First-principles data

Na2PdAuPb2 in F222 by PET-OMat-S (machine-learned potential) → enthalpy of mixing ΔH_mix from the Fmmm end members NaAuPb and NaPdPb -6.871 meV/atom